DFT results

MgCd3Te4 in I-42m, Li_Mg, at the defect's most favorable μ limit by r2SCAN+rVV10 with HSE06 band edges → defect formation energy at mid-gap 0.21 eV